First-principles data

substrate-free HfO2 film 6 cation layers thick, cut parallel to the (101) plane of the tetragonal P42/nmc crystal, indexed on a 3.6 × 3.6 × 5.2 Å cell, bare, doped with 1 Ba for Hf and 1 O vacancy per 45 Å² cell, dopants in the outermost cation layer by r2SCAN+rVV10 (remark: this method missed its lab check; the doped film is only metastable; includes the doped film's leaving its phase with the dopants in the middle) => segregation energy from the film's middle (negative if favorable) -2.200 eV per Ba